DFT results

YAlN2 in P3m1, (11-20) surface, 3.5 Å film; DFT (PBE); calculated band gap E_g: 1.87 eV
TiSnS₄ in Imma, #74, (110) surface plane, 10.2 Å film; hybrid DFT (HSE06); calculated band gap E_g: 1.69 eV
VCr₂O₆ in P4₂/mnm, #136, (001) surface plane, 8.6 Å film; SevenNet-l3i5 (machine-learned potential); surface energy per unit area: 1.41 J m⁻²
Ga2NP in P3m1, neutral Ga vacancy (next to 1 N), 36-atom cell, from the pure elements; DFT (PBE); formation enthalpy: 2.18 eV
Bi₄SSeTe₄ in C2/m, #12, sheet, 2 layers; PBE+D3(BJ); mean nearest-neighbour distance: 3.029 Å; thickness excluding van der Waals radii: 17.15 Å; mean interlayer spacing ⟨d⟩: 9.920 Å
BaSrZr₂O₆ in Imm2, #44; DFT (PBEsol); ΔH_mix relative to SrZrO₃ (Imma) and BaZrO₃ (Imma): 10.11 meV per atom
pyrite iron disulphide in Pa3̄, #205, manganese atom occupying an iron lattice site (Mn_{Fe}), 1 in 8; MACE-MPA-0 (machine-learned potential); substitution energy: -0.11 eV
ordered Sc₀.₆Ga₀.₄N in C2/m, #12, (100) surface plane, 4.5 Å film; PW91; work function Φ: 3.41 eV
InGa₂AsSb₂ in P3m1, #156, tellurium atom occupying an antimony lattice site (Te_{Sb}) (next to 1 Ga and 3 In), 1 in 8; DFT (LDA) (remark: doubtful: it includes the strain energy of another functional's geometry); substitution energy: -0.10 eV
TiPtSe₃Te, sheet; WC (remark: doubtful); N(E) within ~0.4 eV of E_F: 0.235 states/eV per atom
rock-salt magnesium monoxide, (001) surface plane, 16.8 Å film; hybrid DFT (HSE06); EA: 1.35 eV [observed: MgO (rocksalt, Fm-3m): electron affinity 0.85 eV (300 K)]
titanium orthosilicate in Cmmm, #65, (010) surface plane, 9.4 Å film; MACE-MPA-0 (machine-learned potential); surface energy per unit area: 0.92 J m⁻²